{"formula": "a-InGaZnO4", "case": "O atom (neighbours Ga at 1.85 Å (which has 3 O), Ga at 1.90 Å (4 O), In at 2.19 Å (5 O); 3.07 Å from the defect) at an O vacancy (charge +1; the missing O was bonded to 1 In, 1 Ga and 2 Zn; nearest metals Ga at 1.9 Å, Zn at 2.2 Å, Zn at 2.3 Å, In at 2.5 Å and Zn at 3.3 Å)", "xc": "HSE06 on r2SCAN geometries", "remark": "a learned potential made the glass; it may ionize in a larger cell; this form is never the stable one in HSE06", "s-projected atomic spin population (PAW sphere) [electrons]": 0.008, "p spin population ρ_p inside the atom's PAW sphere [electrons]": 0.036}